First-principles data

interstitial O atom close to the interface of a-Al2O3 with bixbyite-type In2O3(001), 0.0 Å into the amorphous Al2O3 from interface 2, bonded to 2 Al + 1 O at charge +2, bonded to 4 In at charge -2 by DFT (r2SCAN) (remark: one site in one model; a metastable level in HSE06; the glass itself may hold the carrier; the defect moves or rebonds away from this site; its depth differs with its charge; the same calculation in HSE06 missed its lab check) -> transition level above valence band of bixbyite In2O3 (-1/-2) 1.47 eV